DFT results

CaLaFeO4 (Aem2)
functional: r²SCAN+U
largest atomic moment: 3.86 μB
magnetisation: 0.00 T
lead of parallel spins over the best other order: -213 meV per magnetic atom

MnRu₂S₆ (Pnnm, no. 58)
functional: r²SCAN
largest atomic moment: 1.24 μB
magnetisation: 0.00 T
lead of parallel spins over the best other order: -6.6 meV per magnetic atom

Mn₂Cu₄InSn (P4/mmm, no. 123)
functional: r²SCAN
largest atomic moment: 3.97 μB
magnetisation: 0.80 T
size of the spin polarisation at Fermi level: 8 %
lead of parallel spins over the best other order: 67 meV per magnetic atom

AgMnRuBr6 (P312)
functional: r²SCAN+U+rVV10
largest atomic moment: 4.52 μB
magnetisation: 0.00 T
lead of parallel spins over the best other order: -2.7 meV per magnetic atom

GdScWO₆ (P321, no. 150)
functional: r²SCAN+U
remark: the magnetic order is undecided
largest atomic moment: 6.85 μB
magnetisation: 0.71 T
lead of parallel spins over the best other order: 0.0 meV per magnetic atom

MgNiO₂ (R3̄m, no. 166)
functional: r²SCAN
largest atomic moment: 1.64 μB
magnetisation: 0.00 T
lead of parallel spins over the best other order: -4 meV per magnetic atom

Ag3HgCl6 (P21/c)
functional: r²SCAN+rVV10
largest atomic moment: 0.35 μB
magnetisation: 0.00 T
lead of parallel spins over the best other order: -2.3 meV per magnetic atom

Ni₂ScRuO₆ (R3, no. 146)
functional: r²SCAN+U
largest atomic moment: 1.65 μB
magnetisation: 0.11 T

ZrMoGe (P6̄2m, no. 189)
functional: r²SCAN
largest atomic moment: 0.58 μB
magnetisation: 0.17 T
size of the spin polarisation at Fermi level: 52 %
lead of parallel spins over the best other order: 19 meV per magnetic atom

NaEuPS4 (Ama2)
functional: r²SCAN
remark: the magnetic order is undecided
largest atomic moment: 6.84 μB
magnetisation: 0.50 T
lead of parallel spins over the best other order: 0.0 meV per magnetic atom

LiCo₅ (C2/m, no. 12)
functional: r²SCAN
largest atomic moment: 2.03 μB
magnetisation: 1.64 T
size of the spin polarisation at Fermi level: 64 %
lead of parallel spins over the best other order: 177 meV per magnetic atom

Cs₅Co₂F₁₂ (Cmmm, no. 65)
functional: r²SCAN+U
remark: the magnetic order is undecided
largest atomic moment: 0.91 μB
magnetisation: 0.03 T
lead of parallel spins over the best other order: 0.0 meV per magnetic atom